First-principles data

Compound & System & Method & Remark & Result \\
\hline
carbon-doped oxide (SiCOH) with two CH3 for every three Si (amorphous Si$_{27}$C$_{18}$O$_{45}$H$_{54}$ model) & one CO molecule, at the top of the barrier in one periodic cell's bottleneck, closest contact 2.24 Å between O of the gas and H of the glass, opening centred 1.86 Å from the nearest atom of the undisturbed structure & r2SCAN+rVV10 & the glass is a bond-switching model & largest harmonic wavenumber of the guest species with the host immobilized 2180 cm^-1; 2nd highest guest harmonic frequency in the frozen-host approximation 210 cm^-1; 3rd highest harmonic frequency from the guest-only partial Hessian 190 cm^-1; 4th highest harmonic frequency of the guest (host atoms fixed) 130 cm^-1; 5th highest harmonic frequency of the guest (host atoms fixed) 130 cm^-1 \\
hydrogenated amorphous silicon, with 10% H (modelled as H12Si108) & one H2O molecule, at one cell's bottleneck, in a ring of 10 Si atoms, centred 1.92 Å from the nearest atom of the undisturbed glass, closest contact O to Si 1.86 Å, at the transition state & r2SCAN+rVV10 & a learned potential made the glass; for the intact gas, which may also react with the glass; the gas is partly an ion, which semilocal DFT favours; a lower path may be missing & largest harmonic wavenumber of the guest species with the host immobilized 2720 cm^-1; 2nd highest guest harmonic frequency in the frozen-host approximation 2670 cm^-1; 3rd highest harmonic frequency from the guest-only partial Hessian 1350 cm^-1; 4th highest harmonic frequency of the guest (host atoms fixed) 820 cm^-1; 5th highest harmonic frequency of the guest (host atoms fixed) 560 cm^-1; 6th highest harmonic frequency of the guest (host atoms fixed) 460 cm^-1 \\
organosilicate glass (SiCOH) with one methyl group to each Si (modelled as Si22C22O33H66) & one Ar atom, at one cell's lowest site, centred 2.66 Å from the nearest atom of the undisturbed glass, closest contact Ar to H 2.77 Å, at rest & r2SCAN+rVV10 & the glass is a bond-switching model & largest harmonic wavenumber of the guest species with the host immobilized 80 cm^-1; 2nd highest guest harmonic frequency in the frozen-host approximation 60 cm^-1; 3rd highest harmonic frequency from the guest-only partial Hessian 50 cm^-1 \\
hydrogenated amorphous silicon carbonitride (SiCN:H) with 39% H (modelled as Si36N22C28H54) & one CO molecule, at one cell's lowest site, centred 2.79 Å from the nearest atom of the undisturbed glass, closest contact C to H 2.69 Å, at rest & r2SCAN+rVV10 & the glass is a bond-switching model; for the intact gas, which may also react with the glass & largest harmonic wavenumber of the guest species with the host immobilized 2180 cm^-1; 2nd highest guest harmonic frequency in the frozen-host approximation 90 cm^-1; 3rd highest harmonic frequency from the guest-only partial Hessian 70 cm^-1; 4th highest harmonic frequency of the guest (host atoms fixed) 50 cm^-1; 5th highest harmonic frequency of the guest (host atoms fixed) 40 cm^-1 \\